DFT results

Fe6Co5Ni, (10-10) film, about 10 Å thick ({211} on the underlying cubic axes), with Pt for the outermost Fe by BEEF-vdW => total magnetic moment per atom 1.90 Bohr magnetons per atom